Task: estimate the RPBE//rev-vdW-DF2 result for the loss of one H atom from adsorbed SiHF$_2$ to the Ru(0001) surface, leaving SiF$_2$* and H*.
Answer: activation barrier from the adsorbed reactant 0.03 eV

Q: What does rev-vdW-DF2 give for the elementary step Mo(CO)* + * → Mo* + CO* on Mo(111) (remark: this method missed its lab check)?
A: The activation barrier from the adsorbed reactant is 0.13 eV.

Q: What does optB88-vdW//rev-vdW-DF2 give for the elementary step O$_2$* → 2O* on Rh(211) with an O precoverage of 16.9 × 10¹⁴ atoms/cm² (1.07 nm² surface supercell) (remark: the same calculation in rev-vdW-DF2 missed its lab check on clean surfaces' barriers; the surface itself rearranges; the layer rearranges into a higher form than its reference, and a lower one may exist; the layer has a lower arrangement that the search missed; may include a further rebuilding of the surface; the layer is metastable)?
A: The activation barrier from the adsorbed reactant is 0.27 eV.